{"formula": "monoclinic Co2(AsO4)Cl", "sg": "P2_1/m, no. 11", "case": "at 300 K", "xc": "r2SCAN+U", "median free path ℓ of the phonons that carry heat [nm]": 38, "median v_g of heat-carrying phonons [km/s]": 2.7, "median τ_ph (heat carriers) [ps]": 10}
{"formula": "monoclinic Gd2Ti4O11", "sg": "C2/c, no. 15", "case": "at 600 K", "xc": "r2SCAN", "median free path ℓ of the phonons that carry heat [nm]": 12, "median v_g of heat-carrying phonons [km/s]": 3.0, "median τ_ph (heat carriers) [ps]": 4.0}
{"formula": "orthorhombic PtGeSe", "sg": "Pca2_1, no. 29", "case": "at 300 K", "xc": "r2SCAN", "median free path ℓ of the phonons that carry heat [nm]": 130, "median v_g of heat-carrying phonons [km/s]": 2.5, "median τ_ph (heat carriers) [ps]": 45}
{"formula": "trigonal Ba3Sc2MoO9", "sg": "P-3m1, no. 164", "case": "at 300 K", "xc": "r2SCAN", "median free path ℓ of the phonons that carry heat [nm]": 22, "median v_g of heat-carrying phonons [km/s]": 3.0, "median τ_ph (heat carriers) [ps]": 6.1}
{"formula": "monoclinic BaV4O9", "sg": "P2/c, no. 13", "case": "at 600 K", "xc": "r2SCAN+U", "median free path ℓ of the phonons that carry heat [nm]": 8.2, "median v_g of heat-carrying phonons [km/s]": 2.6, "median τ_ph (heat carriers) [ps]": 3.9}
{"formula": "orthorhombic LaOS", "sg": "Cmce, no. 64", "case": "at 300 K", "xc": "r2SCAN", "median free path ℓ of the phonons that carry heat [nm]": 31, "median v_g of heat-carrying phonons [km/s]": 2.8, "median τ_ph (heat carriers) [ps]": 11}
{"formula": "orthorhombic hafnium zirconate (HfZrO4)", "sg": "Cmmm, no. 65", "case": "at 300 K", "xc": "r2SCAN", "median free path ℓ of the phonons that carry heat [nm]": 36, "median v_g of heat-carrying phonons [km/s]": 3.5, "median τ_ph (heat carriers) [ps]": 9.6}